Calculated properties

According to non-SCC DFTB (tight binding), SiC (space group P3m1) (+1.5% uniaxial strain along [11-20]) has an E$_{strain}$ of 3.113 meV atom⁻¹ and a uniaxial tensile stress (negative in compression) of 6.149 GPa.
At the PBEsol level, Al$_7$PSb$_6$ (space group I$\bar{4}$m2) shows a CBM effective mass of 0.21 mₑ.
According to HSE06, hafnium zirconium nitride (HfZr$_2$N$_3$) (space group P$\bar{6}$m2) (on the lattice of HfNb2N3) has a calculated bandgap energy of 0.0 eV.
According to AM05, potassium thallium lead bromide (KTlPb$_2$Br$_6$) (space group R3) (on the lattice of KTlSn2Br6) has a calculated bandgap energy of 2.6 eV.
At the PET-OMat-S+D3(BJ) (machine-learned potential) level, Mo$_2$S$_7$SeW$_2$ (space group P1) shows a shear modulus (VRH average) of 36.02 GPa, an aggregate Young's modulus Y (VRH) of 89.32 GPa, an ω$_{max}$(Γ) of the simulation cell of 438.7 cm⁻¹, an energy relative to the composition-weighted average of WMoSe$_4$ and WMoS$_4$ in their Cm forms of 0.473 meV atom⁻¹ and a Voigt-Reuss-Hill Poisson ratio ν$_{VRH}$ of 0.240.
According to r2SCAN, Mo2RuAl3 (space group P63/mmc) has a phonon-limited basal-plane resistivity at 300 K of 51.46 micro-ohm cm, a c-axis electron-phonon resistivity at 300 K of 32.45 micro-ohm cm, an electron-phonon mass enhancement parameter λ of 0.409 and a mean free path of electrons at 300 K of 4.059 nm.
At the r2SCAN0 level, Al2SbBi (space group P-4m2) shows a mean atomic volume of 30 Å³/atom.
At the r2SCAN+D3(BJ) level, scandium iodide (ScI$_3$) (space group R$\bar{3}$) (-3% biaxial strain in the (0001) plane) (remark: without LO-TO splitting) shows a highest-frequency Γ mode without LO–TO splitting of 269 cm⁻¹.
At the OFR2 level, CoCu$_2$Se$_4$Si (space group Fmm2) shows a highest spin magnetic moment among all atomic sites of 2.095 μB.
At the PET-OMAD-S (machine-learned potential) level, ordered Ba$_{0.75}$Sr$_{0.25}$ (space group Pmm2) shows an enthalpy of formation of 0.0 eV/atom.
At the rMS-RPBEl level, intermetallic RuIn$_3$ (space group P4$_2$/mnm) (+0.8% uniaxial strain along [110]) shows a mean atomic volume of 23 Å³/atom.
At the r2SCAN level, ordered Mg$_{0.5}$Zn$_{0.5}$Se (space group R$\bar{3}$m) (-1% biaxial strain in the (0001) plane) shows an E$_{strain}$ of 2.006 meV atom⁻¹ and a half-trace of the in-plane stress tensor (compression negative) of -1.605 GPa.
According to PBE0, CdGeP$_2$ chalcopyrite (+1% biaxial strain in the (001) plane) (remark: without LO-TO splitting) has a highest-frequency Γ mode without LO–TO splitting of 392 cm⁻¹.
According to rMS-RPBEl, intermetallic RhNi$_3$Al$_4$ (space group Im$\bar{3}$m) has a near-Fermi-level density of states (DOS, window half-width ≈ 0.2 eV) of 0.552 states/eV per atom.
According to PBEsol+D3(BJ), stannite Cu2CdSnSe4 (space group I-42m) (remark: doubtful: it includes the strain energy of another functional's geometry) has an enthalpy of formation of -0.2 eV/atom.
At the PBEsol level, intermetallic ScZrBi (space group I4/mmm) (remark: without LO-TO splitting) shows a highest-frequency Γ mode without LO–TO splitting of 218 cm⁻¹.
At the r2SCAN level, KS (space group P-6m2) shows a mean atomic volume of 31 Å³/atom.
According to r2SCAN, Mg4Zn3O7 (space group I4/mmm) (-4.5% biaxial strain in the (001) plane) has a calculated smallest valence-to-conduction band gap at the same k-point of 3.611 eV.
According to WC, intermetallic PdIn$_2$ (space group I4/mcm) (remark: doubtful) has a near-Fermi-level density of states (DOS, window half-width ≈ 0.2 eV) of 0.368 states/eV per atom.
At the HSE06 level, spinel GeMg$_2$O$_4$ (-3% uniaxial strain along [001]) shows a calculated smallest valence-to-conduction band gap at the same k-point of 5.329 eV, an E$_{strain}$ of 6.442 meV atom⁻¹ and a uniaxial tensile stress (negative in compression) of -6.782 GPa. As measured, GeMg2O4 (spinel, Fd-3m) has an optical gap of 5.1 eV (film, spectroscopic ellipsometry).
At the HSE03+SOC level, intermetallic Hf$_2$ZrZn$_3$Al$_6$ (space group C2/m) shows a mean atomic volume of 17 Å³/atom.
According to PET-OMat-S (machine-learned potential), BrCl$_4$IK$_2$Th (space group Cm) has a mean atomic volume of 39 Å³/atom.
According to r2SCAN, scandium oxide (Sc$_2$O$_3$) (space group R$\bar{3}$) (on the lattice of In2O3) has a static ε$_r$ of 26. In the lab, unstrained Sc2O3 (bixbyite, Ia-3) shows a static permittivity of 14.
According to r2SCAN, intermetallic Ni$_3$CuAl$_4$ (space group P4/mmm) has a mean atomic volume of 12 Å³/atom.